Computed values

Task: estimate the rVV10 result for C6H3F3 (C2/c, No. 15).
Answer: average electron effective mass 3.09 m_0

Q: What does PBEsol+D3(BJ) give for C22H15Cl2O6P (P1, No. 1) (remark: doubtful)?
A: The average electron effective mass is 5.19 m_0.

Q: What does PBEsol+D3(BJ) give for CdHg3Mg4S2Se6 (Cm) (-2% uniaxial strain along [010])?
A: The average electron effective mass is 0.09 m_0.

Task: estimate the r2SCAN-L result for CsGeN (P4/nmm) (remark: doubtful: the cells may differ in a second way, such as a distortion that only some of them made, so their differences needn't come from the stated change).
Answer: average electron effective mass 1.69 m_0

Task: estimate the r2SCAN meta-GGA result for KTlCdSnSe4 (I222).
Answer: average electron effective mass 0.49 m_0

Q: What does DFT (PBEsol) give for SrB2PbO6 (R-3)?
A: The average electron effective mass is 0.81 m_0.

Q: What does HSE06+D3(BJ) give for ordered Zr0.5Ti0.5S3 (P-1, No. 2)?
A: The average electron effective mass is 0.77 m_0.

Q: What does DFT (PBEsol) give for LiTiRhSn (F-43m, No. 216)?
A: The average electron effective mass is 0.90 m_0.

Task: estimate the r2SCAN+rVV10 result for C5FeS5 (C2/c, No. 15) (P = 6 GPa).
Answer: average electron effective mass 3.84 m_0

Q: What does HSE06 hybrid DFT give for vacancy-ordered double perovskite Rb2SeBr6 (Fm-3m) (-1.2% uniaxial strain along [111]) (remark: doubtful)?
A: The average electron effective mass is 0.41 m_0.

Task: estimate the r2SCAN meta-GGA result for ordered Cd0.4Mg0.6S0.6Se0.4 (Imm2, No. 44) ((010) in-plane biaxial strain of +1.6%).
Answer: average electron effective mass 0.21 m_0

Q: What does SCAN give for SrSbAsO6 (P312, No. 149)?
A: The average electron effective mass is 0.42 m_0.

Q: What does r2SCAN+rVV10 give for MgZrCoIn (F-43m, No. 216) (constrained to the MgZrIrIn lattice)?
A: The average electron effective mass is 1.39 m_0.

Q: What does rSCAN give for a 2D form of lead diiodide?
A: The average electron effective mass is 0.28 m_0.

Q: What does DFT (PBEsol) give for ordered BeS0.5Se0.5 (I-42d, No. 122) (-3% (100) biaxial strain, out-of-plane dimension fixed) (remark: doubtful)?
A: The average electron effective mass is 0.34 m_0.

Q: What does rev-vdW-DF2 give for SnSiSSe3 (P21/m) (remark: doubtful)?
A: The average electron effective mass is 0.32 m_0.